{"compound": "bare, unpassivated (110) RuAl", "system": "I atom (bonded to 2 Ru and Al of the surface) of reacted TiI4 (split into I3Ti (on Al and Ru) and I (on Al and Ru)), coverage 1.00 per nm²", "method": "PBEsol ΔSCF on r2SCAN+rVV10 geometries", "remark": "not checked against measurements; other products may be lower", "core-level I 3d5/2 binding-energy shift (relative to I bonded to Ti in gaseous titanium tetraiodide, after adding the adsorbate-free surface's work function) [eV]": -1.66}